Computed values

With rev-vdW-DF2, we obtain for the band of the antisymmetric Si-H stretch of SiH3 bonded to Ge (2 modes per cell) at the reacting site after the step SiH4(g) → SiH3* + H* (at neighbouring atoms of two dimers in one row (bare Ge and bare Ge)) on clean Si(001)-2×1 (2.4 nm² cell) (remark: the product may have lower forms) a mean length of the stretching bonds of 1.494 Å.

With rev-vdW-DF2, we obtain for the band of the symmetric C-H stretch of CH3 bonded to Si (one mode per cell) at the reacting site after the step O-H* + SiMe2(NMe2)2 → O-SiMe(NMe2)2* + CH4 on hydroxylated α-cristobalite SiO2(101) (single silanols, 4.9 OH/nm²) (in-plane cell area of 1.6 nm²) (remark: the product may have lower forms) a mean length of the stretching bonds of 1.103 Å.

With GGA-PBEsol, we obtain for the band of the antisymmetric N-H stretch of weakly hydrogen-bonded NH2 bonded to Si (2 modes per cell) at the reacting site after the step N-MoF5* + N2H4 → N-MoF4(NHNH2)* + HF (earlier: MoF6 binds at N-H and loses F as HF; one surface proton had also moved) on β-Si3N4(0001) with 6.0 NH2/nm² and 6.0 NH/nm² (in-plane cell area of 1.5 nm²) (remark: the product may have lower forms) a mean length of the stretching bonds of 1.022 Å.

With rev-vdW-DF2, we obtain for the band of the antisymmetric C-H stretch of CH3 bonded to Si (6 modes per cell) at the reacting site after the step O-H* + SiMe3(NMe2) → O-SiMe3* + HNMe2 on (2×1)-reconstructed Ge(100) surface with each dimer capped by one OH and one H and all OH on the same side of the row (in-plane cell area of 1.3 nm²) (remark: the product may have lower forms) a mean length of the stretching bonds of 1.103 Å.

Calculations on the band of the O-H stretch of hydrogen-bonded OH bonded to two Hf (the 3rd highest in wavenumber of 3 such; one mode per cell) at the reacting site after the step (O)2HfCl2* + H2O → (O)2HfCl(OH)* + HCl (earlier: HfCl4 binds at O-H and loses Cl as HCl, then the grafted group loses Cl as HCl to another O-H) on hydroxyl-terminated monoclinic HfO2(-111) with 2.3 terminal and 2.3 bridged OH per nm² (in-plane cell area of 1.3 nm²) with r2SCAN+rVV10 (remark: the product may have lower forms) yield a mean length of the stretching bonds of 0.997 Å, a Cartesian force constant between the bond's two atoms (along the bond) of 34.1 eV/Å² and a hydrogen-bond length from H to O of 1.73 Å.

With rev-vdW-DF2, we obtain for the band of the O-H stretch of OH bonded to two Al (the lower in wavenumber of 2 such; one mode per cell) at the reacting site before the step O-H* + SiMe2(NMe2)2 → O-SiMe2(NMe2)* + HNMe2 on OH-terminated α-Al2O3(0001) with 15.3 bridging OH nm⁻² (in-plane cell area of 1.4 nm²) a mean length of the stretching bonds of 0.972 Å.